{"formula": "low quartz (SiO2)", "case": "(0001) surface plane, 7.3 Å film", "xc": "PBEsol", "average nearest-neighbor distance [Å]": 1.588, "separation of the film's two opposite outermost atomic planes [Å]": 6.440, "minimum interatomic distance [Å]": 1.524}
{"formula": "GaAlP2", "sg": "R3m", "case": "(11-20) surface, 11.6 Å film", "xc": "PBE", "ionization potential [eV]": 5.64}